DFT results

PBEsol + Landauer transport run on junction of two bcc Mo(110) electrodes separated by O at 44.5 atoms per nm², lower layer first, close-packed rows parallel (remark: the same calculation in r2SCAN missed its lab check on sharp joins of pure metals; an idealized interface; its magnetic state is unsure; a lower structure may exist) finished: AR_↑ = 12.6 fΩ m², spin-down specific resistance = 12.6 fΩ m²
r²SCAN + T-matrix and Boltzmann transport run on zinc-blende GaP (F4̄3m), W_Ga, RTA at 300 K, q = +1, S = 2/2, n_def = 1×10²⁰ cm⁻³, without phonon–carrier scattering (remark: this method missed its lab check on dopants that give free carriers; the defect's scattering is probably a little low; leaves out scattering by the defect's spin or reorientation) finished: upper cutoff frequency for 50% of the cumulative phonon thermal conductivity = 1.4 THz, phonon mean free path ℓ at which the normalised accumulated κ is 50% = 480 nm
r2SCAN run on Ru (P6₃/mmc), Al–Al solute pair (both atoms on Ru lattice sites), supercell of 96 sites, relaxed pair distance 5.05 Å, unrelaxed 5.06 Å, 1 shared host neighbour (remark: this method missed its lab check on indium's pairs in Cu and Ag; the interaction reaches far, so further shells and periodic images may matter) finished: Eb (positive if bound) = 0.098 eV
PBEsol run on hcp Ru(0001) / 4 atomic planes of hcp Re(0001) / hcp Ru(0001) junction, stacking listed from the bottom, up to 1.3% strain, close-packed rows aligned (remark: the same calculation in r2SCAN missed its lab check; an idealized interface) finished: interfacial adhesion energy between the Re and the upper Ru = 6.33 J/m²
LAK on r²SCAN geometries run on 4H polytype of SiC (P6₃mc) with indium substituted for 2.78% of its carbon atoms (1.3×10²¹ dopants per cm³), neutral dopants periodically arranged on hexagonal sites (4 Si neighbors, symmetry 3m), undoped lattice constants from r2SCAN, SOC omitted (remark: not checked against measurements; another form is close in energy, and other methods may prefer it) finished: calculated mean energy of the second-lowest minority-spin impurity band in the gap (above the valence band edge) = 1.79 eV, calculated bottom of the second-lowest minority-spin impurity band in the gap (above the valence band edge) = 1.43 eV, calculated top of the second-lowest minority-spin impurity band in the gap (above the valence band edge) = 2.52 eV, filling of the second-lowest minority-spin impurity band in the gap = 81 %, share on In of the second-lowest minority-spin impurity band in the gap = 33 %, fraction of the second-lowest minority-spin in-gap impurity band localized on the neighbors of In = 29 %
HSE06 ΔSCF on r²SCAN geometries run on hexagonal La2O3 (P-3m1), Si on La's site next to a vacancy of La, charge -2, atom: O with 1 Si at 1.64 Å and 3 La at 2.55 to 3.21 Å, 1.6 Å from the defect (remark: such values missed their lab check) finished: O 1s XPS chemical shift vs. the equivalent site in the defect-free crystal = 0.65 eV, O 1s core-level binding energy shift relative to the average over O sites in the perfect crystal = 0.78 eV
ωB97M-V//ωB97X-D3(BJ) run on F⁺ fragment ion production via e⁻ + RuO₃F → RuO₃ + F⁺ + 2e⁻ in the gas phase (remark: not checked against measurements) finished: Eth (thermochemical, 0 K) = 20.28 eV
optB88-vdW//rev-vdW-DF2 run on Cu(acac)2 adsorbed on Al-terminated θ-CuAl2(001) precovered with 5.5 C2H5 per nm², 1.83 nm² cell, acac: acetylacetonate (remark: the same calculation in rev-vdW-DF2 missed its lab check on clean surfaces; the surface itself rearranges; it may split as it lands) finished: adsorption energy E_ads (negative = bound) = -1.17 eV
PBE0-D3(BJ) run on gas-phase reaction ZrCl3(NCO) → ZrCl3 + NCO finished: interatomic distance from zirconium to the nitrogen atom of the leaving ligand in the reactant = 2.001 angstrom, Wiberg-Mayer bond order to the leaving group (total) = 0.92, relaxed stretching force constant of the bond being broken = 330 N/m, QTAIM charge of the leaving ligand in the reactant = -0.62 e, unrelaxed electronic dissociation energy = 515 kJ/mol
RPBE on rescaled r²SCAN geometries run on AlRu (Pm3̄m), freestanding NW (wire axis ∥ [100], D = 1.84 nm), periodic Al₃₀Ru₃₀ cell of 60 atoms, current parallel to the wire, at 300 K (remark: not checked against measurements; functionals differ widely on its moments; the k-mesh may miscount a channel) finished: ballistic conductance = 34.2 G₀, ballistic conductance per unit area = 0.969 ×10¹⁵ S/m², specific ballistic conductance (G/A) divided by its bulk value = 0.781, bulk-normalized conductivity (CRTA, same τ as bulk) = 0.565, ballistic conductance fraction max(G↑, G↓)/(G↑ + G↓) = 50 %
r²SCAN+rVV10 run on Hf(MeCp)2Me(OMe) adsorbed on Si0.5Ge0.5(100)-(2×1), with one H on each dimer atom, coverage 0.41 per nm², intact (remark: not checked against measurements; one random arrangement of the alloy) finished: adsorption energy (negative if bound) = -0.64 eV
RPBE//rev-vdW-DF2 run on formation of Mo(NH)F* and HF* from Mo(NH)F₂* and H* on the (001) facet of β-Mo₂N terminated by both molybdenum and nitrogen (remark: this method puts whole depositions too far uphill) finished: surface reaction energy ΔE, each adsorbate in its own cell = 1.35 eV